Simulation summary

Compound & Symmetry & Case & Theory & Surface energy σ [J/m2] \\
\hline
La$_{3}$PdSn$_{3}$Ge$_{2}$ & P$\bar{6}$2m, No. 189 & (10$\bar{1}$0) face, 13.2 Å film & PET-MAD-S 1.6 (machine-learned potential) & 0.73 \\